{"formula": "SrHf0.25Ge0.75O3/AgNb0.75Sb0.25O3 heterojunction on SrHf0.25Ge0.75O3(001)", "xc": "a dielectric-dependent hybrid with spin–orbit coupling", "remark": "this method failed a lab check: barrier for electrons", "E_c(AgNb0.75Sb0.25O3) - E_c(SrHf0.25Ge0.75O3) [eV]": -1.487}
{"formula": "Si0.46875Ge0.5Sn0.03125/Ge on Ge(110)", "xc": "HSE06 with spin–orbit coupling", "E_c(Ge) - E_c(Si0.46875Ge0.5Sn0.03125) [eV]": 0.097, "E_v(Si0.46875Ge0.5Sn0.03125) - E_v(Ge) [eV]": -0.273, "calculated bandgap of Si0.46875Ge0.5Sn0.03125 [eV]": 0.892, "calculated bandgap of Ge [eV]": 0.716}